First-principles data

compound; case; theory; remark; result
adsorbate-free Nb(110) surface; ordered monolayer of the carboxylic acid C13H26O2 (R-COOH → RCOO* + ½ H2, R = dodecyl), areal density 3.72 nm⁻², 2-molecule supercell; BEEF-vdW on rev-vdW-DF2 geometries; "this kind of calculation missed its lab check; such changes were mostly too negative; a carboxylate has bent over, and binds through its carbon too"; change in work function on coating -0.90 eV
bare wurtzite ZnO(10-10); ordered monolayer of the sulfonic acid C8H18O3S (R-SO3H → RSO3* + H*, R = octyl, H* on a surface anion), 3.98 molecules per nm², 2 per cell; BEEF-vdW on rev-vdW-DF2 geometries; "this kind of calculation missed its lab check; such changes were mostly too negative"; change in work function on coating (the step in the vacuum level, with no band bending) 0.03 eV